First-principles data

[rev-vdW-DF2//r²SCAN+rVV10] OH-terminated amorphous Al2O3 (7.2 OH nm⁻²), reaction Ru(chd)(CO)3 → Ru(chd)(CO)2* + CO (Ru(chd)(CO)3 = tricarbonyl(1,3-cyclohexadiene)ruthenium), 1.11 nm² cell (remark: r2SCAN+rVV10 missed its lab check on barriers; one patch of a glass that a learned potential made; other bonds change too; the slab has a lower form): ΔE‡ (from the adsorbed state) = 1.48 eV, transition-state energy referenced to the reactants at infinite separation = 0.69 eV
[HSE06-D3(BJ)//r²SCAN+rVV10] amorphous SiO2 with 4.1 OH per nm², reaction C5H13O2Si* + H2O → C5H14O3Si + H* at a full inhibitor layer of trimethoxy(propyl)silane (bound by Si(nPr)(OMe)3 + H* → SiC5H13O2* + CH4O; 2.8 per nm²), 1.45 nm² cell (remark: r2SCAN+rVV10 missed its lab check on layers' densities and losses; one patch of a glass that a learned potential made; the slab has a lower form): ΔE‡ (from the adsorbed state) = 1.45 eV, transition-state energy referenced to the reactants at infinite separation = 1.08 eV, ΔE_rxn (separated reactants → adsorbed products) = 0.31 eV, ΔE, separated reactants → separated products = 1.08 eV, desorption energy of the gaseous by-product = 0.77 eV
[optB88-vdW//r²SCAN+rVV10] bare W(110) surface, reaction MoOF4 → MoF4* + O* at a full inhibitor layer of acetylacetone (enol) (bound by Hacac → C5H7O2* + ½ H2; 2.7 per nm²), 1.48 nm² cell (remark: not checked against measurements; from a constrained structure, not a true saddle; the adsorbed precursor is ionized, so this holds only at about one per cell): ΔE‡ (from the adsorbed state) = 1.77 eV
[RPBE//r²SCAN+rVV10] clean (-111)-oriented slab of monoclinic HfO2, etch step CF3I(g) → CF3 (on 1 Hf and 1 O) + I (on 2 Hf) (CF3I breaking its C-I bond), 1.31 nm² cell (remark: not checked against measurements): ΔE‡ relative to the adsorbed state = 1.78 eV, energy of the TS referenced to the separated reactants = 2.10 eV, reverse activation barrier, Ea,rev = 3.39 eV, maximum energy climb along the reaction path, from any state to a later one = 2.10 eV
[RPBE//r²SCAN+rVV10] clean silicon (001) surface with a 2×1 reconstruction, reaction SiH3CH3(g) → SiH2CH3* + H* (dissociative adsorption; SiH2CH3 goes to the C atom and H to the Si atom) at the two atoms of one dimer (bare Si and bare C), 2.36 nm² cell (remark: r2SCAN+rVV10 missed its lab check on barriers): transition-state energy relative to the adsorbed state = 0.19 eV, apparent barrier referenced to separated reactants = 0.24 eV, barrier for the reverse reaction = 1.74 eV, overall barrier height, largest energy difference between any state and a later, higher one = 0.24 eV
[r²SCAN+rVV10] otherwise Cl-covered Si(001)-2×1, reaction SiHCl3(g) → SiCl3* + H* (dissociative adsorption) at the two atoms of one dimer (bare Si and bare Si), 2.36 nm² cell (remark: this method missed its lab check on barriers): transition-state energy above the adsorbed reactants = 0.69 eV, E(TS) − E(separated reactants) = 0.08 eV, activation energy of the backward reaction = 2.31 eV, largest energy rise from any state to any later state along the reaction coordinate = 0.69 eV
[r²SCAN+rVV10] unpassivated clean InN(10-10) surface, reaction In(CH3)3(g) → In(CH3)2* + CH3* (dissociative adsorption; In(CH3)2 goes to the N atom and CH3 to the In atom) at two bonded surface atoms (bare In and bare N), 1.61 nm² cell (remark: this method missed its lab check on barriers; no saddle was found; the barrier from the intact adsorbed state is unknown): activation barrier from the start of the path = 0.00 eV
[optB88-vdW//r²SCAN+rVV10] hydrogen-passivated Si0.5Ge0.5(100)-(2×1) surface with a single H on every dimer atom, reaction Mo(CO)6 → Mo(CO)5* + CO, 1.22 nm² cell (remark: r2SCAN+rVV10 missed its lab check on barriers; one random arrangement of the alloy): ΔE‡ (from the adsorbed state) = 1.32 eV, transition-state energy referenced to the reactants at infinite separation = 0.78 eV
[PBE0-D3(BJ) on r²SCAN+rVV10 geometries] borophosphosilicate glass with three B and two P to 14 Si (modelled as Si28B6P4O75), reaction Si-O + NH3 → Si-NH2 + H-O of one molecule with one Si-O bond, at one 1.64 Å bond picked as typical, with the attacked Si bonded to 4 O, and the leaving O to 2 Si at an angle of 128° to the bond (remark: barely checked against measurements; the glass is a bond-switching model; other bonds change too; probably about 0.2 eV too low, to judge by coupled cluster on molecules; includes the molecule's move from another atom, where it may react more easily): ETS − E(lowest state of the molecule beside the bond) = 2.78 eV
[optB88-vdW//r²SCAN+rVV10] amorphous MoO3 with 4.1 OH/nm² (model of the native oxide on Mo), reaction O-H* + HfI4 → O-HfI3* + HI, 1.46 nm² cell (remark: r2SCAN+rVV10 missed its lab check on barriers; includes a rearrangement of the surface; one patch of a glass that a learned potential made): ΔE‡ (from the adsorbed state) = 0.71 eV
[rev-vdW-DF2//r²SCAN+rVV10] β-Si3N4(0001) with surface group densities of 6.0 nm⁻² (OH) and 6.0 nm⁻² (NH), reaction O-H* + RuCpEt(CO)2 → O-Ru(C5H5)(CO)2* + C2H6 (RuCpEt(CO)2 = dicarbonyl(cyclopentadienyl)(ethyl)ruthenium), 1.50 nm² cell (remark: r2SCAN+rVV10 missed its lab check on barriers; the slab has a lower form): ΔE‡ (from the adsorbed state) = 1.26 eV, transition-state energy referenced to the reactants at infinite separation = 0.69 eV
[optB88-vdW//r²SCAN+rVV10] bare TiSi2 (C54) (001), reaction HfCp(NMe2)3 → Hf(NMe2)3* + C5H5* (HfCp(NMe2)3 = (cyclopentadienyl)tris(dimethylamido)hafnium), 1.57 nm² cell (remark: r2SCAN+rVV10 missed its lab check on barriers; a higher saddle may lie on the way; the adsorbed molecule has a nearly broken bond; the slab has a lower form): ΔE‡ (from the adsorbed state) = 0.50 eV